At the SevenNet-l3i5 (machine-learned potential) level, a hydrogen-for-oxygen substitution (H_O) (3-fold site) in monoclinic YSeO3F [P21/c] (1 out of 12) shows a substitution energy E_sub of 3.0 eV.

At the SG4 level, a tellurium-for-phosphorus substitution (Te_P) in tetragonal BaPt2P [I41/amd] (1 out of 8) (remark: doubtful: it includes the strain energy of another functional's geometry) shows a substitution energy E_sub of 0.6 eV.

According to DFT (PBEsol), a cadmium-for-bismuth substitution (Cd_Bi) in monoclinic Rh3GeBi2 [Cm] (1 out of 12) has a substitution energy E_sub of 0.6 eV.

At the DFT (LDA) level, a lead-for-calcium substitution (Pb_Ca) (site 2 of 2) in monoclinic Ca3V2O8 [C2/m] (1 out of 12) (remark: doubtful: it includes the strain energy of another functional's geometry) shows a substitution energy E_sub of 4.7 eV.

According to PET-OMat-S (machine-learned potential), an antimony-for-tellurium substitution (Sb_Te) (site 1 of 3) in triclinic Hg6SSe2Te3 [P1] (1 out of 9) has a substitution energy E_sub of 0.9 eV.

According to DFT (PBEsol), W substituting for Nb in Ta6Nb2CN3 [P2/m] (1 in 4) has a substitution energy E_sub of 1.1 eV.

According to SevenNet-0 (machine-learned potential), a chlorine-for-selenium substitution (Cl_Se) in hexagonal NaSe [P63/mmc] (1 out of 16) has a substitution energy E_sub of -1.6 eV.

According to MS-B86bl, Ge substituting for Si in CeSi2 [I41/amd] (1 in 20) (remark: doubtful: it includes the strain energy of another functional's geometry) has a substitution energy E_sub of 0.1 eV.

At the r²SCAN+SOC level, Bi substituting for Ge in Ni5CuGe2 [Pbam] (1 in 8) (remark: doubtful: it includes the strain energy of another functional's geometry) shows a substitution energy E_sub of 2.4 eV.

According to DFT (r2SCAN), Zr substituting for Ca (next to 12 Au and 2 Ca) in Ca2Au3Bi [P6/mmm] (1 in 12) (remark: doubtful) has a substitution energy E_sub of 0.8 eV.

At the DFT (r2SCAN) level, a zinc-for-silver substitution (Zn_Ag) (next to 5 Ag and 7 Au) in monoclinic Au7Ag5 [C2/m] (1 out of 15) shows a substitution energy E_sub of -0.2 eV.

According to DFT (LDA), a bismuth-for-selenium substitution (Bi_Se) (next to 3 In and 1 Mg) in rhombohedral MgMnIn4Se8 [R3m] (1 out of 16) (remark: not the ground state; doubtful: it includes the strain energy of another functional's geometry) has a substitution energy E_sub of 2.2 eV.